GeSc₂Te₄ [No. 12], temperature: 300
functional: r2SCAN meta-GGA
lattice contribution to the c-axis thermal conductivity at room temperature from Boltzmann transport theory at the r2SCAN level: 0.91 W/(m K)

LaS₃Sc [No. 62], temperature: 300
functional: r2SCAN meta-GGA
lattice contribution to the c-axis thermal conductivity at room temperature from Boltzmann transport theory at the r2SCAN level: 2.08 W/(m K)

S₃SbSc [No. 62], temperature: 300
functional: r2SCAN+rVV10
lattice contribution to the c-axis thermal conductivity at room temperature from Boltzmann transport theory at the r2SCAN level: 1.14 W/(m K)

ordered In₀.₇₅Al₀.₂₅P [No. 121], temperature: 300
functional: r2SCAN+rVV10
lattice contribution to the c-axis thermal conductivity at room temperature from Boltzmann transport theory at the r2SCAN level: 33.11 W/(m K)

CuInMg₂S₄ [No. 31], temperature: 300
functional: r2SCAN meta-GGA
lattice contribution to the c-axis thermal conductivity at room temperature from Boltzmann transport theory at the r2SCAN level: 6.39 W/(m K)
lattice thermal conductivity enhancement on isotopic purification at room temperature (r2SCAN): 0.76 %

As₆BaO₂₄Zr₄ [No. 148], temperature: 300
functional: r2SCAN meta-GGA
lattice contribution to the c-axis thermal conductivity at room temperature from Boltzmann transport theory at the r2SCAN level: 0.99 W/(m K)

AgAlMg₂Se₄ [No. 121]
functional: r2SCAN meta-GGA
lattice contribution to the c-axis thermal conductivity at room temperature from Boltzmann transport theory at the r2SCAN level: 2.67 W/(m K)

OTeZr [No. 129]
functional: r2SCAN+rVV10
lattice contribution to the c-axis thermal conductivity at room temperature from Boltzmann transport theory at the r2SCAN level: 2.09 W/(m K)
Λ_50 at room temperature (phonon BTE, r2SCAN): 56.8 nm
four-phonon scattering fraction for heat-carrying modes at room temperature from the Boltzmann transport equation with r2SCAN: 4.0 %

ordered ZnTe₀.₅S₀.₅ [No. 122], temperature: 300
functional: r2SCAN meta-GGA
lattice contribution to the c-axis thermal conductivity at room temperature from Boltzmann transport theory at the r2SCAN level: 14.56 W/(m K)

Al₂BeN₄Si [No. 7], temperature: 300
functional: r2SCAN meta-GGA
lattice contribution to the c-axis thermal conductivity at room temperature from Boltzmann transport theory at the r2SCAN level: 121.00 W/(m K)

CdTe (cadmium telluride), temperature: 300
functional: r2SCAN meta-GGA
lattice contribution to the c-axis thermal conductivity at room temperature from Boltzmann transport theory at the r2SCAN level: 6.04 W/(m K)
measured: thermal conductivity = 0.06 W/(cm K) (298 K, approximate value)

antifluorite magnesium germanide [No. 225]
functional: r2SCAN meta-GGA
lattice contribution to the c-axis thermal conductivity at room temperature from Boltzmann transport theory at the r2SCAN level: 10.14 W/(m K)
measured: thermal conductivity = 13 W/(m K) (298 K, undoped)

Mg4TeSe2S [Pmn21], temperature: 300
functional: r2SCAN meta-GGA
lattice contribution to the c-axis thermal conductivity at room temperature from Boltzmann transport theory at the r2SCAN level: 8.63 W/(m K)

Ge₂S₃ [No. 12], temperature: 300
functional: r2SCAN+rVV10
lattice contribution to the c-axis thermal conductivity at room temperature from Boltzmann transport theory at the r2SCAN level: 0.75 W/(m K)

wurtzite CdS [P63mc], temperature: 300
functional: r2SCAN+rVV10
lattice contribution to the c-axis thermal conductivity at room temperature from Boltzmann transport theory at the r2SCAN level: 10.77 W/(m K)
measured: thermal conductivity = 16 W/(m K) (greenockite, along c)

ZrCuSiAs-type AsLaOZn, temperature: 300
functional: r2SCAN meta-GGA
lattice contribution to the c-axis thermal conductivity at room temperature from Boltzmann transport theory at the r2SCAN level: 3.14 W/(m K)

InKTe₂ [No. 140], temperature: 300
functional: r2SCAN+rVV10
lattice contribution to the c-axis thermal conductivity at room temperature from Boltzmann transport theory at the r2SCAN level: 3.06 W/(m K)

Be₂CuGaTe₄ [No. 82], temperature: 300
functional: r2SCAN meta-GGA
lattice contribution to the c-axis thermal conductivity at room temperature from Boltzmann transport theory at the r2SCAN level: 16.74 W/(m K)

W3Se5S [C2/m], temperature: 300
functional: r2SCAN+rVV10
lattice contribution to the c-axis thermal conductivity at room temperature from Boltzmann transport theory at the r2SCAN level: 2.54 W/(m K)

Mg4Te3Se [Pmn21], temperature: 300
functional: r2SCAN meta-GGA
lattice contribution to the c-axis thermal conductivity at room temperature from Boltzmann transport theory at the r2SCAN level: 9.90 W/(m K)

Sn₂O₃ (tin sesquioxide) [No. 14], temperature: 300, grain: 20
functional: r2SCAN+rVV10
lattice contribution to the c-axis thermal conductivity at room temperature from Boltzmann transport theory at the r2SCAN level: 13.70 W/(m K)

OSc₂Se₂ [No. 62], temperature: 300
functional: r2SCAN meta-GGA
lattice contribution to the c-axis thermal conductivity at room temperature from Boltzmann transport theory at the r2SCAN level: 2.69 W/(m K)

Sc2SeS2 [Fddd], temperature: 300
functional: r2SCAN+rVV10
lattice contribution to the c-axis thermal conductivity at room temperature from Boltzmann transport theory at the r2SCAN level: 5.46 W/(m K)

Cu2CdGeTeS3 [C2], temperature: 300
functional: r2SCAN meta-GGA
lattice contribution to the c-axis thermal conductivity at room temperature from Boltzmann transport theory at the r2SCAN level: 2.63 W/(m K)

BaO₃Zn₂ [No. 33], temperature: 300
functional: r2SCAN meta-GGA
lattice contribution to the c-axis thermal conductivity at room temperature from Boltzmann transport theory at the r2SCAN level: 2.55 W/(m K)

ordered MgSe₀.₂S₀.₈ [No. 166], temperature: 300
functional: r2SCAN meta-GGA
lattice contribution to the c-axis thermal conductivity at room temperature from Boltzmann transport theory at the r2SCAN level: 4.90 W/(m K)

Cd₂P₄SiSn [No. 82], temperature: 300
functional: r2SCAN meta-GGA
lattice contribution to the c-axis thermal conductivity at room temperature from Boltzmann transport theory at the r2SCAN level: 10.99 W/(m K)

AgMgGaTe3 [C2221], temperature: 300
functional: r2SCAN+rVV10
lattice contribution to the c-axis thermal conductivity at room temperature from Boltzmann transport theory at the r2SCAN level: 2.03 W/(m K)

AgCdInSe₃ [No. 122], temperature: 300
functional: r2SCAN+rVV10
lattice contribution to the c-axis thermal conductivity at room temperature from Boltzmann transport theory at the r2SCAN level: 0.79 W/(m K)

S₄SiZn₂ [No. 82], temperature: 300
functional: r2SCAN meta-GGA
lattice contribution to the c-axis thermal conductivity at room temperature from Boltzmann transport theory at the r2SCAN level: 10.50 W/(m K)
lattice thermal conductivity enhancement on isotopic purification at room temperature (r2SCAN): 2.8 %

Ga₄Sb₂SnTe [No. 82], temperature: 300
functional: r2SCAN+rVV10
lattice contribution to the c-axis thermal conductivity at room temperature from Boltzmann transport theory at the r2SCAN level: 12.40 W/(m K)

ordered Mg₀.₅Zn₀.₅S [No. 33], temperature: 300
functional: r2SCAN+rVV10
lattice contribution to the c-axis thermal conductivity at room temperature from Boltzmann transport theory at the r2SCAN level: 13.45 W/(m K)